Calculated properties

Br2HLu (R3m, no. 160)
functional: r²SCAN, static, by perturbation theory
powder-averaged static SHG coefficient: 0.31 pm/V
static SHG d_max (parallel polarizations): 0.41 pm/V

defect chalcopyrite mercury gallium sulfide
functional: r²SCAN, static, by perturbation theory
powder-averaged static SHG coefficient: 21.14 pm/V
static SHG d_max (parallel polarizations): 28.89 pm/V

Mg2TiGeO6 (R3)
functional: r²SCAN, static, by perturbation theory
powder-averaged static SHG coefficient: 2.14 pm/V
static SHG d_max (parallel polarizations): 3.03 pm/V

K2LiVO4 (I-4)
functional: r²SCAN, static, by perturbation theory
powder-averaged static SHG coefficient: 2.58 pm/V
static SHG d_max (parallel polarizations): 3.52 pm/V

BaGeLi2O4 (I-42m, no. 121)
functional: r²SCAN, static, by perturbation theory
powder-averaged static SHG coefficient: 1.30 pm/V
static SHG d_max (parallel polarizations): 1.78 pm/V

B2Ca2F2La2O7 (P-62m, no. 189)
functional: r²SCAN, static, by perturbation theory
powder-averaged static SHG coefficient: 2.23 pm/V
static SHG d_max (parallel polarizations): 3.23 pm/V

Al2Sb2Te3Zn3 (P1, no. 1)
functional: r²SCAN, static, by perturbation theory
powder-averaged static SHG coefficient: 62.97 pm/V
static SHG d_max (parallel polarizations): 89.60 pm/V

Cs3NbO8 (I-42m, no. 121)
functional: r²SCAN, static, by perturbation theory
powder-averaged static SHG coefficient: 1.00 pm/V
static SHG d_max (parallel polarizations): 1.37 pm/V

Li2NaO4V (I-42m, no. 121)
functional: r²SCAN, static, by perturbation theory
powder-averaged static SHG coefficient: 2.38 pm/V
static SHG d_max (parallel polarizations): 3.25 pm/V

BCdLiS3 (P1, no. 1)
functional: r²SCAN, static, by perturbation theory
powder-averaged static SHG coefficient: 14.12 pm/V
static SHG d_max (parallel polarizations): 22.93 pm/V

ordered CsTe0.5Se1.5 (Cm, no. 8)
functional: r²SCAN, static, by perturbation theory
powder-averaged static SHG coefficient: 26.05 pm/V
static SHG d_max (parallel polarizations): 56.12 pm/V

B3CsH12Rb2 (Imm2, no. 44)
functional: r²SCAN, static, by perturbation theory
powder-averaged static SHG coefficient: 0.72 pm/V
static SHG d_max (parallel polarizations): 0.99 pm/V